| crystal | symmetry | system | method | remark | result |
|---|---|---|---|---|---|
| Hf4 S1 Se3 Te4 | Pm | neutral Se vacancy (site 2 of 3), 24 atoms per supercell | HSE03 | - | density of electronic states g(E) within roughly 0.4 eV on either side of the Fermi level 0.261 states/eV per atom |
| Ba2 Pd4 Sb3 Sn1 | P4̄m2 | neutral Ba vacancy, 30 atoms per supercell | N12 | - | density of electronic states g(E) within roughly 0.4 eV on either side of the Fermi level 0.558 states/eV per atom |
| Al3 Co6 Ni2 Rh1 | Fmmm | - | DFT-r2SCAN | - | density of electronic states g(E) within roughly 0.4 eV on either side of the Fermi level 0.765 states/eV per atom; electron spin polarization in an energy window around E_F -56.31 %; maximum atom-resolved spin moment 1.908 μB |
| Al5 Mo1 | R3̄c | Cu replacing Mo, 1 in every 8 substituted | r2SCAN+D3(BJ)-ATM+SOC | - | density of electronic states g(E) within roughly 0.4 eV on either side of the Fermi level 0.287 states/eV per atom |
| Ga6Al2N5As3 | P1 | neutral Al vacancy (next to 2 N), 32-atom cell | HSE12s | - | density of electronic states g(E) within roughly 0.4 eV on either side of the Fermi level 0.085 states/eV per atom |
| Ag3 Au1 Sc2 | P4mm | - | r2SCAN+rVV10 | - | density of electronic states g(E) within roughly 0.4 eV on either side of the Fermi level 0.368 states/eV per atom |
| Pt2 Te3 | R3̄m | - | DFT-r2SCAN | - | density of electronic states g(E) within roughly 0.4 eV on either side of the Fermi level 0.287 states/eV per atom |
| Ge6 Ta9 V1 | Amm2 | neutral Ta on the Ge site (site 1 of 4), 32 atoms per supercell | r2SCAN+SOC | - | density of electronic states g(E) within roughly 0.4 eV on either side of the Fermi level 0.539 states/eV per atom |
| Ni3 Si2 Y1 | P6₃/mmc | - | DFT-HSE06 | - | density of electronic states g(E) within roughly 0.4 eV on either side of the Fermi level 0.400 states/eV per atom |
| NiAs-type IrSn | - | Sb replacing Ir, with 8.33% antimony | DFT-HSE06 | - | density of electronic states g(E) within roughly 0.4 eV on either side of the Fermi level 0.363 states/eV per atom |
| Ir5 Pt1 Sc6 | Cmmm | - | DFT-PBEsol | - | density of electronic states g(E) within roughly 0.4 eV on either side of the Fermi level 0.337 states/eV per atom; modulus of rigidity (Hill average) 74.87 GPa; Hill-averaged Young's modulus 196.9 GPa; polycrystalline Poisson's ratio ν (Hill average) 0.315; polycrystalline longitudinal sound velocity 4.800 km/s; polycrystalline shear wave velocity 2.493 km/s |
| Al3 Ru2 | I4/mmm | Au replacing Al (next to 6 Al and 8 Ru), 1 in every 15 substituted | DFT-PBEsol | - | density of electronic states g(E) within roughly 0.4 eV on either side of the Fermi level 0.305 states/eV per atom |
| La1 Li3 Y2 | P4/mmm | - | DFT-r2SCAN | - | density of electronic states g(E) within roughly 0.4 eV on either side of the Fermi level 1.187 states/eV per atom |
| S2 Sb1 Te3 Y6 | C2/m | - | DFT-PBEsol | - | density of electronic states g(E) within roughly 0.4 eV on either side of the Fermi level 0.411 states/eV per atom; modulus of rigidity (Hill average) 38.93 GPa; Hill-averaged Young's modulus 99.45 GPa; polycrystalline Poisson's ratio ν (Hill average) 0.277; polycrystalline longitudinal sound velocity 4.598 km/s; polycrystalline shear wave velocity 2.552 km/s |
| Heusler Co2MnGa | Fm-3m | Re substituting for Ga, 25% Re | DFT-r2SCAN | - | density of electronic states g(E) within roughly 0.4 eV on either side of the Fermi level 0.548 states/eV per atom; net spin magnetisation per cell 20 μB; maximum atom-resolved spin moment 3.328 μB |
| Bi2 Ni1(110) | Pa3̄ | film thickness 9.2 Å | vdW-DF3-opt1 | - | density of electronic states g(E) within roughly 0.4 eV on either side of the Fermi level 0.611 states/eV per atom |
| N8 Ta1 Y3 Zr3 | R3̄m | Pb replacing Zr, 1 in every 12 substituted | r2SCAN+rVV10+SOC | - | density of electronic states g(E) within roughly 0.4 eV on either side of the Fermi level 0.172 states/eV per atom |
| Cu1 Mg1 Rh1 Sn1 | F4̄3m | In replacing Sn, with 25% indium | WC | doubtful | density of electronic states g(E) within roughly 0.4 eV on either side of the Fermi level 0.399 states/eV per atom |
| Ge3 Hf3 Ta2 | P6₃/mcm | - | vdW-DF3-opt2 | - | density of electronic states g(E) within roughly 0.4 eV on either side of the Fermi level 0.566 states/eV per atom |
| C1 Ta1 Ti3 | C2/m | N replacing C, 1 in every 6 substituted | r2SCAN+rVV10 | - | density of electronic states g(E) within roughly 0.4 eV on either side of the Fermi level 0.863 states/eV per atom |
| Al1 V5 | C2/m | Ta replacing vanadium (site 2 of 3), 1 in every 20 substituted | HISS | - | density of electronic states g(E) within roughly 0.4 eV on either side of the Fermi level 0.538 states/eV per atom |
| Zr2VTe6 | C2/m | - | rVV10 | - | density of electronic states g(E) within roughly 0.4 eV on either side of the Fermi level 0.559 states/eV per atom; electron spin polarization in an energy window around E_F 50.91 %; maximum atom-resolved spin moment 1.641 μB |
| H4 Na2 Ni1 | I4/mmm | - | DFT-r2SCAN | - | density of electronic states g(E) within roughly 0.4 eV on either side of the Fermi level 0.149 states/eV per atom |
| Ge1 In2 Sn1 Te4 | P2/m | - | DFT (LDA) | - | density of electronic states g(E) within roughly 0.4 eV on either side of the Fermi level 0.395 states/eV per atom |
| Pd5 S1 Sc1 | P4/mmm | - | LDA (VWN) | - | density of electronic states g(E) within roughly 0.4 eV on either side of the Fermi level 0.428 states/eV per atom |
| Co4 Nb1 W1 | P3̄m1 | neutral W on the Nb site, 36 atoms per supercell | DFT-HSE06 | - | density of electronic states g(E) within roughly 0.4 eV on either side of the Fermi level 0.814 states/eV per atom |
| fcc Ag | - | - | WC | doubtful | density of electronic states g(E) within roughly 0.4 eV on either side of the Fermi level 0.291 states/eV per atom |
| Cu1 Ti3 | P4/mmm | neutral Ti vacancy (next to 12 Ti), 32 atoms per supercell | DFT-r2SCAN | doubtful: the average over energy may be far from the value at the Fermi level itself, and can even change the other way | density of electronic states g(E) within roughly 0.4 eV on either side of the Fermi level 1.096 states/eV per atom |
| S4 Se4 Sn3 Ta1 | Pm | As replacing Se (site 1 of 3), 1 in every 8 substituted | mBEEF | - | density of electronic states g(E) within roughly 0.4 eV on either side of the Fermi level 0.151 states/eV per atom |
| Ag4 Lu1 O8 Sc1 | I4̄ | - | optB88-vdW | - | density of electronic states g(E) within roughly 0.4 eV on either side of the Fermi level 0.520 states/eV per atom |
| Ge1 Ni4 Si1 | P4mm | Pt replacing Ni (12-fold site), 1 in every 16 substituted | DFT-PBEsol | - | density of electronic states g(E) within roughly 0.4 eV on either side of the Fermi level 0.311 states/eV per atom |
| Al1 Co2 Mn1 | P4/mmm | neutral Al vacancy, 32 atoms per supercell | DFT-HSE06 | - | density of electronic states g(E) within roughly 0.4 eV on either side of the Fermi level 0.410 states/eV per atom; electron spin polarization in an energy window around E_F -28.98 %; net spin magnetisation per cell 49.12 μB; maximum atom-resolved spin moment 3.661 μB |